Computed values

1. dissociation of adsorbed HCl into adsorbed Cl and H on Mo(110) with 10.7 preadsorbed O atoms per nm², lateral cell area: 1.12 nm²: harmonic transition-state theory on rev-vdW-DF2 (remark: this method missed its lab check on clean surfaces' barriers; the layer rearranges into a lower form than its reference; the layer has a lower arrangement that the search missed; the saddle is mainly another motion than the bond's breaking) log10 of the site-normalized backward rate constant in s⁻¹ at unit coverages, 300 °C -3.3
2. Al(CH3)3* + RuF5* → Al(CH3)3F* + RuF4* on Ru(0001): harmonic transition-state theory on r2SCAN+rVV10//rev-vdW-DF2 (remark: the same calculation in rev-vdW-DF2 missed its lab check on barriers; a bond is so stretched that an adsorbate may be little more than its pieces; a pose with a barely broken bond is lower; a lower path, on which other bonds change too, may exist; no saddle, as the path falls straight to the products; further bonds break past the saddle) log10 of the site-normalized backward rate constant in s⁻¹ at unit coverages, 300 °C -6.8
3. the reaction TiI4* + AlCl3* → AlCl3I* + TiI3* on Al-terminated γ-TiAl(110): harmonic transition-state theory on optB88-vdW//rev-vdW-DF2 (remark: the same calculation in rev-vdW-DF2 missed its lab check on barriers; DFT didn't follow the whole path) log10 of the site-normalized backward rate constant in s⁻¹ at unit coverages, 300 °C 4.2
4. ligand dissociation Cu(CF3C(O)CC(CF3)O)* → Cu* + CF3C(O)CC(CF3)O* on the Al-terminated (001) face of θ-CuAl2: harmonic transition-state theory on RPBE//rev-vdW-DF2 (remark: the surface itself rearranges) log10 of the site-normalized backward rate constant in s⁻¹ at unit coverages, 300 °C 5.8
5. reaction Ti(cyclo[CCHCHCHCH])* → Ti* + cyclo[CCHCHCHCH]* on Si-terminated C54-TiSi2(111) precovered with 2.2 Ti(Cp) per nm², lateral cell area: 1.82 nm²: harmonic transition-state theory on rev-vdW-DF2 (remark: this method missed its lab check on clean surfaces' barriers; the program warned about an electronic state; only an estimate, as no saddle converged) log10 of the site-normalized backward rate constant in s⁻¹ at unit coverages, 300 °C 9.8
6. reaction cyclo[CH(Si)CHCHCHCH]* → (Cp)* + Si* on Si-terminated tetragonal MoSi2(112): harmonic transition-state theory on optB88-vdW//rev-vdW-DF2 (remark: the same calculation in rev-vdW-DF2 missed its lab check on barriers; the surface itself rearranges) log10 of the site-normalized backward rate constant in s⁻¹ at unit coverages, 300 °C 9.5
7. reaction of adsorbed Mo(NH)(OH) with adsorbed H to produce adsorbed Mo(NH) and H2O on the Mo/N-terminated (001) surface of β-Mo2N: harmonic transition-state theory on RPBE//rev-vdW-DF2 (remark: the program warned about an electronic state; probably too high; only an estimate, as no saddle converged) log10 of the site-normalized backward rate constant in s⁻¹ at unit coverages, 300 °C 9.3
8. loss of one O atom from adsorbed HCO to the surface, forming CH* and O*, on Si-terminated WSi2(112) in the tetragonal phase: harmonic transition-state theory on r2SCAN+rVV10//rev-vdW-DF2 (remark: the same calculation in rev-vdW-DF2 missed its lab check on barriers; the surface itself rearranges) log10 of the site-normalized backward rate constant in s⁻¹ at unit coverages, 300 °C -8.8
9. IrCl3* + BH2* → IrCl2* + BH2Cl* on Ir(111): harmonic transition-state theory on r2SCAN+rVV10//rev-vdW-DF2 (remark: the same calculation in rev-vdW-DF2 missed its lab check on barriers; a bond is so stretched that an adsorbate may be little more than its pieces; only an estimate, as no saddle converged; further bonds break past the saddle) log10 of the site-normalized backward rate constant in s⁻¹ at unit coverages, 300 °C 6.7
10. the reaction AlH(CH3)F* → AlHF* + CH3* on Al/Rh-terminated RhAl(110): harmonic transition-state theory on RPBE//rev-vdW-DF2 (remark: a bond is so stretched that an adsorbate may be little more than its pieces) log10 of the site-normalized backward rate constant in s⁻¹ at unit coverages, 300 °C 9.0
11. Ta(NH)Cl4(ads) → Ta(NH)Cl3(ads) + Cl(ads) on ε-TaN(10-11) (N termination): harmonic transition-state theory on optB88-vdW//rev-vdW-DF2 (remark: the same calculation in rev-vdW-DF2 missed its lab check on barriers; the path may not begin at the reactant's pose) log10 of the site-normalized backward rate constant in s⁻¹ at unit coverages, 300 °C 1.0
12. the reaction Al(CH3)Cl* → Al(CH3)* + Cl* on W(110): harmonic transition-state theory on RPBE//rev-vdW-DF2 log10 of the site-normalized backward rate constant in s⁻¹ at unit coverages, 300 °C 8.8
13. dissociation step *CCHCC → *CHC + *C2 on the (110) facet of CoAl terminated by both Al and Co: harmonic transition-state theory on optB88-vdW//rev-vdW-DF2 (remark: the same calculation in rev-vdW-DF2 missed its lab check on barriers; the program warned about an electronic state) log10 of the site-normalized backward rate constant in s⁻¹ at unit coverages, 300 °C 5.3
14. the reaction Si2H6* → SiH3SiH2* + H* on Ni/Si-terminated NiSi(111) precovered with 1.9 acac per nm², 1.54 nm² cell, acac: acetylacetonate: harmonic transition-state theory on RPBE//rev-vdW-DF2 (remark: getting through the layer probably has a higher barrier; no saddle, as the path falls straight to the products) log10 of the site-normalized backward rate constant in s⁻¹ at unit coverages, 300 °C 1.4, log10(sr) at 300 °C, with sr the reactive sticking coefficient without blocking by the layer -10.4
15. the reaction RuH(PF3)4* → RuH(PF3)3* + PF3* on Al-terminated RuAl(100): harmonic transition-state theory on r2SCAN+rVV10//rev-vdW-DF2 (remark: the same calculation in rev-vdW-DF2 missed its lab check on barriers; an adsorbate has partly split) log10 of the site-normalized backward rate constant in s⁻¹ at unit coverages, 300 °C -13.7
16. the reaction HF* + O* → OH* + F* on Rh(211): harmonic transition-state theory on optB88-vdW//rev-vdW-DF2 (remark: the same calculation in rev-vdW-DF2 missed its lab check on barriers) log10 of the site-normalized backward rate constant in s⁻¹ at unit coverages, 300 °C 6.8